First-principles data

lithium magnesium chloride (Li₂Mg₃Cl₈) [R-3m, rhombohedral] was studied in DFT-r2SCAN, where its heat of formation equals -2.12 eV per atom.

Within DFT-r2SCAN, strontium palladium phosphide (Sr₄Pd₃P) [Pmm2, orthorhombic] is found to have a heat of formation of -0.77 eV per atom.

zirconium titanium nitride (ZrTi₃N) [Pm-3m, cubic] was studied in DFT-r2SCAN, where its heat of formation equals -0.75 eV per atom.

strontium silver fluoride (SrAg₃F₆) [Cmmm, orthorhombic] was studied in HSEsol, where its heat of formation equals -1.95 eV per atom.

Ca₆Si₆O₁₇(OH)₂ xonotlite [P-1, triclinic] was studied in DFT-r2SCAN, where its heat of formation equals -3.07 eV per atom. Measurements on Ca6Si6O17(OH)2 (phase not stated) find a formation enthalpy of -10025 kJ/mol, or -3.1485 eV/atom (298 K).

Within DFT-r2SCAN, calcium magnesium telluride (Ca₃MgTe₄) [Cmmm, orthorhombic] is found to have a heat of formation of -1.67 eV per atom.

Sc₅CS₄ [C2/m, monoclinic] was studied in DFT-r2SCAN, where its heat of formation equals -1.92 eV per atom.

Within r2SCAN+U, BaFe2(P2O7)2 [P-1] is found to have a heat of formation of -2.50 eV per atom.

Within DFT-r2SCAN, iron gallium germanide (Fe₁₅GaGe₄) [P4/mmm, tetragonal] is found to have a heat of formation of -0.09 eV per atom.

Within DFT-r2SCAN, the V-Cr compound VCr₃ [Fm-3m, cubic] is found to have a heat of formation of 0.04 eV per atom.

Within r2SCAN+rVV10, magnesium mercury telluride (Mg₃HgTe₄) [P-43m, cubic] is found to have a heat of formation of -0.80 eV per atom.

the Mn-Rh-Pt compound Mn₆RhPt [P4/mmm, tetragonal] was studied in DFT-r2SCAN, where its heat of formation equals -0.39 eV per atom.